Computed values

Q: What does transition-state theory on optB88-vdW//r²SCAN+rVV10 give for the reaction O-[C3H9Si]* + Hf(NMe2)4 → O-Hf(NMe2)3* + [C3H9Si]NMe2 (Hf(NMe2)4 = tetrakis(dimethylamido)hafnium) at a full inhibitor layer of (dimethylamino)trimethylsilane (bound by SiMe3(NMe2) + H* → SiC3H9* + C2H7N; 0.7 per nm²) on methylated a-SiO2 (SiOCH model) with 2.8 Si-CH3 and 1.4 OH per nm² (10 Pa gas pressure, 1.45 nm² cell) (remark: not checked against measurements; an unconfirmed saddle; one patch of a glass that a learned potential made; the slab may have a lower form; with estimated vibrations)?
A: The log10 of the net rate per site in s⁻¹, ignoring competing reactions (150 °C) is -11.5, the log10 of the net rate per site in s⁻¹, ignoring competing reactions (250 °C) is -10.4 and the log10 of the net rate per site in s⁻¹, ignoring competing reactions (350 °C) is -9.5.